According to HSE06, the Al-Sn pair (Al_Si–Sn_Si) in α-quartz SiO2 (net spin 0 μB at charge -1 and 1 μB at charge -2) (remark: the same atoms are lower as another defect; the pair isn't bound at some charges; such values missed their lab check) has a Franck–Condon relaxation energy in charge state -1 after a vertical transition from charge state -2 of 1.99 eV, a Huang–Rhys factor S for relaxation in charge state -1 from the geometry of charge state -2 of 85, an accepting-mode phonon energy ħΩ for charge state -1, along the -1/-2 configuration coordinate of 20 meV, an accepting-mode phonon energy ħΩ for charge state -2, along the -1/-2 configuration coordinate of 26 meV and an emission linewidth at 0 K for hole capture by the -2 charge state of 0.64 eV.